Computed values

| formula | symmetry | functional | remark | ΔE_mix vs. Fm-3m ZrAu2Al and Fm-3m ZrPd2Al [meV per atom] |
|---|---|---|---|---|
| orthorhombic ZrPdAuAl | Imm2 | HSE06 hybrid DFT | doubtful: the cell and its end members may not have kept one structure | -11.05 |